DFT results

formula; symmetry; system; functional; remark; result
a-SiO2 (1.4 free OH nm⁻²); -; "etch step (*O)2Si(OH)2 + H2O(g) + H2O(g) → (*O)Si(OH)3 + *OH + H2O(g) (H2O breaking the Si-O back bond, with a second H2O as the proton's relay; once the site has reacted with 1 H2O), surface Si with pre-reaction bonds to O of 1.61, 1.63, 1.63 and 1.64 Å, of which the 1.61 Å one breaks, lateral cell area 1.45 nm²"; HSE06-D3(BJ)//r²SCAN+rVV10 with a ωB97M-V cluster correction; "r2SCAN+rVV10 missed its lab check on barriers; a higher saddle may lie on the way; one patch of a glass that a learned potential made; one site of one small amorphous model; the barrier may be largely the molecule's release from another site; the saddle may be that of another motion; the surface is metastable, as it has a lower form"; "activation barrier (from the adsorbed state) 2.50 eV; transition-state energy (relative to the separated reactants) 0.31 eV; reverse barrier (from the adsorbed products) 1.16 eV"
V_Si near the interface of Al2O3 on the 4H polytype of SiC, (0001) face; -; Si-face (0001) 4H-SiC/Al2O3 interface 1, 0.8 Å into the 4H-SiC, 3C+1O coordination; TASK; "one site in one model; a metastable level in HSE06; includes a wider rearrangement of the stack; a broken-symmetry spin state; the same calculation in HSE06 missed its lab check"; transition level above valence band of 4H-SiC (-1/-2) 1.35 eV
diamond cubic Si; Fd-3m; Mo on Si's site, neutral, 2 unpaired electrons; r²SCAN + T-matrix; "not checked against measurements; leaves out scattering by the defect's spin or reorientation"; lowest resonant phonon-scattering frequency (sharp or broad, from the scattering phase shifts) 2.6 THz
Al(N(CH3)2)3 adsorbed on Al-terminated θ-CuAl2(001) precovered with 8.2 Cl per nm²; -; 1.83 nm² of surface per periodic cell; rev-vdW-DF2; "this method missed its lab check on clean surfaces; the surface itself rearranges"; adsorption energy (negative if bound) -0.73 eV
a-GaZnO (Ga:Zn = 2:1); -; O atom (neighbours Ga at 1.84 Å (which has 4 O), Ga at 1.86 Å (4 O), Ga at 1.89 Å (5 O)), pristine, quenched model 3; r2SCAN meta-GGA; "not checked against measurements; a learned potential made the glass"; initial-state O 1s binding-energy shift (relative to its element's mean in the defect-free film) 0.25 eV
(001) SnF4 surface; -; reaction Sn* + 4 F* + 2 HBr(g) → Sn vacancy + SnF2Br2(g) + 2 HF(g) at a top Sn atom (originally bonded to 6 F), simulation cell with a 1.65 nm² cross-section parallel to the surface; HSE06-D3(BJ)//r²SCAN+rVV10; r2SCAN+rVV10 missed its lab check on which materials etch; overall reaction energy per atom removed 2.68 eV
isolated Pt adatom on strained W(110) (in-plane εxx = εyy = −3%); -; -; RPBE; not checked against measurements; hopping diffusion barrier in the easiest direction 0.589 eV
gallium(III) arsenide; -; beryllium–gallium defect pair (BeGa–GaAs), q = -1; r2SCAN meta-GGA; "such values missed their lab check; one k-point can split like atoms by about 0.3 eV"; "initial-state As 3d binding-energy shift from the perfect crystal (mean over 3 atoms 2.9 Å from the defect's centre) -0.31 eV; initial-state As 3d binding-energy shift from the perfect crystal (mean over 3 atoms 4.3 Å from the defect's centre) -0.31 eV; initial-state As 3d binding-energy shift from the perfect crystal (mean over 2 atoms 5.1 Å from the defect's centre) -0.23 eV; initial-state As 3d binding-energy shift from the perfect crystal (one atom 5.2 Å from the defect's centre) -0.25 eV"
hydroxylated monoclinic HfO2(-111), with 2.3 terminal OH, 2.3 bridging OH and 2.3 H2O per nm²; -; F atom (bonded to 2 Hf of the surface) of reacted XeF2 (split into Xe (with no bond to the surface) and 2 × F (on Hf)), coverage 0.76 per nm²; PBEsol ΔSCF on r²SCAN+rVV10 geometries; "not checked against measurements; other products may be lower"; core-level F 1s binding-energy shift (relative to F bonded to Xe in gaseous XeF2) -1.91 eV
I-adsorbed Rh(100) (θ = 7.0 I/nm², initially adsorbate-free surface); -; reaction I(g) → I(surface), simulation cell with a 1.15 nm² cross-section parallel to the surface; RPBE//r²SCAN+rVV10; "r2SCAN+rVV10 missed its lab check; r2SCAN+rVV10's magnetism here may be an artefact"; mean reaction energy (from zero up to this coverage) -2.33 eV
Pt; Fm-3m; open step along [11-2] on the (111) surface, unreconstructed, one layer high, from the vicinal (465) surface with terraces 13.8 Å wide, for the Pt atom with 6 neighbours within 3.32 Å; DFT (PBEsol); -; "outward displacement from the bulk site (normal to the vicinal surface) -0.21 Å; mean change in its bond lengths from the bulk -3.7 %; centre of its occupied d states (relative to the Fermi level) -2.53 eV"
fluorinated (-111) facet of m-ZrO2 carrying 18.0 F per square nanometre; -; ligand transfer F* + AlCl3 → Cl* + AlFCl2, which hands Cl to a top Zr atom (originally bonded to 5 F and 3 O), simulation cell with a 1.33 nm² cross-section parallel to the surface; RPBE//r²SCAN+rVV10; "r2SCAN+rVV10 missed its lab check on barriers; a higher saddle may lie on the way; a more strongly bound state lies off this path; the starting site has a lower form; the surface is metastable, as it has a lower form"; overall barrier (largest rise from any state to a later one, desorption included) 1.18 eV